DFT results

We ran PBE+U on MnV$_2$P$_2$O$_{10}$ in Fdd2 and found that its net magnetic moment μ is 0.5 μB per atom.

We ran PBE on MgZnO$_2$ in P3m1 (uniaxially strained by -3% along [0001], zero transverse strain) and found that its strain energy is 6.148 meV per atom and its applied uniaxial stress (σ > 0 for tension) is -4.970 GPa.